When the ligand-exchange channel of the gas-phase IrCl3 + SiH3N(CH3)2 reaction leading to Ir(N(CH3)2)Cl2 + SiH3Cl is calculated with CCSD(T)//ωB97X-D3(BJ) (remark: not checked against measurements; strong spin-orbit coupling is left out), the ΔH_rxn at 298 K is -132.8 kJ mol⁻¹.